When S diffusion along the coincidence interface of Ir(111) with bcc Ta(110) (matched at 6:5 surface cells, rotated by 19.5°, Ta strained by 0.8% and -1.3%) is calculated with GGA-PBEsol (remark: the same calculation in r2SCAN missed its lab check; an idealized interface; metastable, as the host can rebuild around the defect; the defect probably lies lower away from the interface), the Em^[-101] (S interstitial/interstitialcy) is 0.57 eV and the Em^[1-21] (S interstitial/interstitialcy) is 0.57 eV.